First-principles data

Task: estimate the r2SCAN result for the indium vacancy near the interface between Al2O3 and As-terminated In0.5Ga0.5As(001) (In0.5Ga0.5As side of interface 2, 2.3 Å in, lower (001) face of In0.5Ga0.5As with As termination against Al2O3, 4 As first neighbours) (remark: one site in one model; shallow levels aren't counted; the defect moves or rebonds away from this site).
Answer: sole stable charge state within the In0.5Ga0.5As band gap 1 e